Simulation summary

monoclinic lithium nickel oxide (LiNi3O4) (space group No. 12) by r2SCAN+U -> shear modulus 96 GPa, Young's modulus 244 GPa
Ti3Zn2N (space group P4132) by r2SCAN+rVV10 -> bulk modulus 159 GPa
orthorhombic samarium indium telluride (Sm2InTe) (space group No. 63), (010) surface by r2SCAN+rVV10 -> work function 3.5 eV
hexagonal copper silicide (Cu3Si) (space group No. 194) by r²SCAN -> bulk modulus 165 GPa
rhombohedral lithium zirconium selenide (LiZr4Se8) (space group No. 166) by r²SCAN -> bulk modulus 33 GPa
hexagonal Hf-Ti compound HfTi2 (space group No. 191) by r²SCAN -> largest atomic moment 0.71 μB, magnetisation 0.00 T, size of the spin polarisation at Fermi level 0.00 %, lead of parallel spins over the best other order -15 meV per magnetic atom
B20 PtAl (space group P213), (201) surface by LDA -> work function 5.1 eV
tetragonal Th5GeSb4 (space group No. 87) by r2SCAN+rVV10 -> density 9.14 g/cm³, energy above competing phases 9 meV/atom, cohesive energy 5.76 eV/atom, states at Fermi level 0.65 per eV per atom
monoclinic Li2MgSiO4 (space group No. 7) by r2SCAN+rVV10 -> net magnetic moment 0.0 μB per atom
monoclinic TeSO4 (space group No. 9) by HSE06 -> calculated least direct gap 4.58 eV, calculated band gap with spin-orbit coupling 4.06 eV
tetragonal sodium barium niobium oxide (NaBaNb2O6) (space group No. 123) by r²SCAN -> formation energy -2.9 eV per atom
monoclinic Ni-Sn compound Ni3Sn4 (space group No. 12), (001) surface by RPBE -> adsorption energy of O by RPBE 0.76 eV
BiScSe3 (space group Pnma) by HSE06 -> calculated least direct gap 1.78 eV, calculated band gap with spin-orbit coupling 1.29 eV
tetragonal hafnium molybdenum silicide (Hf2MoSi2) (space group No. 127), (310) surface by r²SCAN -> surface energy 2.5 J/m²
trigonal Hf-Ti-Co-Al compound Hf15Ti16CoAl16 (space group No. 164), temperature: 300 by PET-OMat, anharmonic (SCPH), on a structure that the potential relaxed and DFT didn't -> lowest static frequency in the superlattice at 300 K by SCPH in a learned potential 32 cm⁻¹, static frequency of the softest mode that doubles the cell at 300 K by SCPH in a learned potential 36 cm⁻¹, anharmonicity σ, with zero-point motion, at 300 K by SCPH in a learned potential 0.19, vibrational free energy at 300 K by SCPH in a learned potential -13.5 meV per atom, anharmonicity σ, without zero-point motion, at 300 K by SCPH in a learned potential 0.18
orthorhombic iron platinum germanide (Fe5Pt6Ge) (space group No. 71) by r²SCAN -> largest atomic moment 3.31 μB, magnetisation 1.22 T, size of the spin polarisation at Fermi level 58 %, lead of parallel spins over the best other order 32 meV per magnetic atom
orthorhombic cobalt copper germanide (Co2CuGe2) (space group No. 51), (211) surface by r²SCAN -> work function 4.7 eV
tetragonal strontium bismuth oxide (Sr4Bi2O) (space group No. 107), Cd interstitial by the study of a defect (r2SCAN+rVV10, against HSE06's band edges) -> defect's formation energy in mid-gap, under the growth that favours it 1.14 eV, interstitial's formation energy in mid-gap, from its element 1.11 eV
orthorhombic cadmium zinc oxide (Cd3ZnO4) (space group No. 31) by r²SCAN -> volume 15 Å³ per atom
orthorhombic La2Te2S (space group No. 62) by evGW0 from r2SCAN -> least direct gap by evGW0 1.04 eV
triclinic hafnium titanium oxide (Hf7TiO16) (space group No. 1) by r²SCAN -> bulk modulus 159 GPa
orthorhombic lithium uranium oxide (Li2UO4) (space group No. 62) by r²SCAN -> density 6.44 g/cm³, energy above competing phases -48 meV/atom, cohesive energy 5.77 eV/atom
orthorhombic barium platinum arsenide (BaPtAs2) (space group No. 63) by r²SCAN -> formation energy -1.0 eV per atom
triclinic Ag4TeSe5 (space group No. 1) by r²SCAN -> density 6.02 g/cm³, energy above competing phases 62 meV/atom, cohesive energy 2.67 eV/atom